First-principles data

## tetragonal TaNbVRu (P4mm)
r2SCAN results
principal EFG component Vzz at the Ta site: -1.00 ×10²¹ V/m²
EFG asymmetry (Ta): 0.00
Ta NQCC (absolute value): 77.0 MHz
highest Ta NQR frequency: 16.5 MHz
principal EFG component Vzz at the Nb site: -0.49 ×10²¹ V/m²
EFG asymmetry (Nb): 0.00

## triclinic CuOsF6 (P-1)
r2SCAN+U results
principal EFG component Vzz at the Cu site: -19.2 ×10²¹ V/m²
EFG asymmetry (Cu): 0.46
Cu NQCC (absolute value): 102 MHz
highest Cu NQR frequency: 52.8 MHz